Calculated properties

We ran PET-OMat-S (machine-learned potential) on AgPN2 (I-42d) and found that its G_VRH is 82.34 GPa, its VRH Young's modulus is 213.3 GPa, its stiffness matrix element C11 is 283.5 GPa, its stiffness matrix element C12 is 95.97 GPa, its stiffness matrix element C13 is 140.3 GPa and its stiffness matrix element C33 is 243.4 GPa.
When Ru3MnY2Si4 (C222, No. 21) is calculated with r²SCAN+rVV10, the E_form is -0.89 eV per atom.
When Zr3Sn (I4/mmm, No. 139) is calculated with HSE06, the calculated VBM–CBM gap is 0.00 eV. As measured, Zr3Sn (A15, Pm-3n) has a band gap of 0 eV (a metal, no gap).
When AuZn3 (Pm-3m) (on the lattice of AuNi3) is calculated with PBEsol, the calculated VBM–CBM gap is 0.00 eV. As measured, unstrained AuZn3 (primitive cubic, Pm-3n) has a band gap of 0 eV (a metal, no gap).
When NbCs2O3F (I4mm, No. 107) is calculated with PBEsol (remark: without LO-TO splitting), the highest phonon wavenumber at q = 0 (without LO–TO splitting) is 790 cm⁻¹.
We ran rVV10 on TiSn2Se6 (C2/m) (on the lattice of HfSn2Se6) (remark: without LO-TO splitting) and found that its highest phonon wavenumber at q = 0 (without LO–TO splitting) is 235 cm⁻¹.
When Pd2Au (I4/mmm) is calculated with PBEsol, the calculated VBM–CBM gap is 0.00 eV.
We ran PET-OMAD-S (machine-learned potential) on CaBiN (Pmmn) and found that its lowest q = 0 optical phonon frequency ν_opt (minus sign if imaginary) is 45.97 cm⁻¹.
When Ir3Sc2Ca (P4/mmm, No. 123) is calculated with HSE06, the atomic volume is 17.5 Å³/atom.
We ran PET-OMat-S (machine-learned potential) on ZnCoFe2 (P4mm, No. 99) (remark: doubtful: it relaxed to a cell whose proportions differ from the given one's by over 8%; without LO-TO splitting) and found that its highest phonon wavenumber at q = 0 (without LO–TO splitting) is 267 cm⁻¹.
When Cu8RhNi (P2/m, No. 10) is calculated with AM05, the atomic volume is 11.5 Å³/atom.
We ran SevenNet-0 (machine-learned potential) on VNbGaCrO8 (Cm, No. 8) and found that its vt (polycrystal) is 2.997 km s⁻¹ and its Debye temperature from elastic constants is 426.6 K.